DFT results

CSe₂ (space group #136) | HSE06+D3 (remark: doubtful) | hole effective mass mh* harmonically averaged over directions 0.958 m₀
C₅H₄As₂O₃Se₂ (space group #2), external pressure of 2 GPa | r2SCAN+D3(BJ) (remark: doubtful) | hole effective mass mh* harmonically averaged over directions 1.678 m₀
Ba₂ScBiO₆ (barium scandium bismuth oxide) (space group #225) | DFT-r2SCAN (remark: doubtful) | hole effective mass mh* harmonically averaged over directions 1.195 m₀
LaCrSe₃ (lanthanum chromium selenide) (space group #148) | DFT-r2SCAN (remark: doubtful: the gap is so narrow that the bands may be inverted) | hole effective mass mh* harmonically averaged over directions 0.134 m₀
C₅H₉Cl₄Hg₂NO₂ (space group #1) | HSE06+D3 (remark: doubtful) | hole effective mass mh* harmonically averaged over directions 6.062 m₀
LiLa₂AuO₂S₂ (space group #115) | DFT (LDA) | hole effective mass mh* harmonically averaged over directions 0.567 m₀
stibnite Sb₂S₃, applied [001]–[010] shear of +2.25% | TM | hole effective mass mh* harmonically averaged over directions 0.802 m₀
C₁₀H₁₀Cl₄N₂Pt (space group #12), external pressure of 6 GPa | r2SCAN+D3(BJ) | hole effective mass mh* harmonically averaged over directions 3.085 m₀
PbCdSe₂ (lead cadmium selenide) (space group #186), -4.5% uniaxial deformation along [112̄0] | DFT-PBEsol | hole effective mass mh* harmonically averaged over directions 0.256 m₀ | E(ε) − E(0) 6.263 meV atom⁻¹ | uniaxial stress σ (positive in tension) -1.496 GPa
Hg3Be2S5 (space group R3m), -2% uniaxial strain along [0001] | DFT-PBEsol (remark: doubtful: the gap is so narrow that the bands may be inverted) | hole effective mass mh* harmonically averaged over directions 0.165 m₀
ordered CsTa₀.₇₅Nb₀.₂₅O₃ (space group #229) | DFT-r2SCAN (remark: doubtful) | hole effective mass mh* harmonically averaged over directions 0.611 m₀
CdBi₂S₄ (cadmium bismuth sulfide) (space group #166) | rev-vdW-DF2 | hole effective mass mh* harmonically averaged over directions 0.835 m₀
ilmenite-type ZnGeO₃ | revTPSS | hole effective mass mh* harmonically averaged over directions 2.155 m₀
cubic PbHfO₃ (space group #221) | optB88-vdW (remark: doubtful) | hole effective mass mh* harmonically averaged over directions 1.640 m₀
SnGeSi4N8 (space group Pm), +1% uniaxial strain along [100], other dimensions held | DFT-PBEsol (remark: doubtful) | hole effective mass mh* harmonically averaged over directions 1.403 m₀
Zn₂MgWO₆ (zinc magnesium tungsten oxide) (space group #14) | DFT-PBEsol | hole effective mass mh* harmonically averaged over directions 1.532 m₀ | median of the optical transition energies 5.346 eV
alpha-SnS, ε_biax = -1.6% in the (001) plane | LAK | hole effective mass mh* harmonically averaged over directions 0.728 m₀ [measured: unstrained SnS (orthorhombic, Pnma): hole mass 0.95 m_e (density-of-states)]
Ca₃In₂O₆ (calcium indium oxide) (space group #139) | DFT-r2SCAN | hole effective mass mh* harmonically averaged over directions 0.907 m₀
C4H20Al4Cl2P2O6 (space group P-1) | HSE06+D3 (remark: doubtful) | hole effective mass mh* harmonically averaged over directions 2.315 m₀
SO₂ (space group #41) | rev-vdW-DF2 | hole effective mass mh* harmonically averaged over directions 1.960 m₀ | GH 5.46 GPa | modulus of elasticity (Hill average) 13.89 GPa | Poisson's ratio (Hill) 0.272
Cu₂AlBS₄ (space group #39) | DFT-r2SCAN (remark: doubtful) | hole effective mass mh* harmonically averaged over directions 0.853 m₀
ordered Ba₀.₂₅Sr₀.₇₅Se₀.₂₅Te₀.₇₅ (space group #38), ε_biax = -1% in the (010) plane | GLLB-SC | hole effective mass mh* harmonically averaged over directions 0.463 m₀
NaTlBr₂Cl₂ (space group #8) | rev-vdW-DF2 (remark: doubtful) | hole effective mass mh* harmonically averaged over directions 1.374 m₀
Sr2ZrTiO6 (space group P4/mmm), on the lattice of Ca2ZrTiO6 | DFT-PBEsol (remark: doubtful) | hole effective mass mh* harmonically averaged over directions 1.240 m₀